crystal, system, functional, remark, E_ads of the molecule (negative = bound) [eV]
"methylated amorphous SiO2 (a model of SiOCH), with 2.8 Si-CH3 and 1.4 OH per nm²", "tricarbonyl(trimethylenemethane)ruthenium adsorbed on a full inhibitor layer of (dimethylamino)dimethyl(3,3,3-trifluoropropyl)silane (bound by SiMe2(C2H4CF3)(NMe2) + H* → SiC5H10F3* + C2H7N; 0.7 per nm²), 1.45 nm² cell", r²SCAN+rVV10, not checked against measurements; one patch of a glass that a learned potential made; the slab may have a lower form, -0.60